Computed values

the fcc Rh(111) / 7.1 B atoms per nm² / fcc Rh(111) junction, listed from the bottom up, close-packed rows parallel, the two leads twinned | DFT-r2SCAN (remark: an idealized interface) | average Bader charge per B atom in the interlayer: 0.29 e | min. B-Rh interatomic distance, d_min: 2.07 Å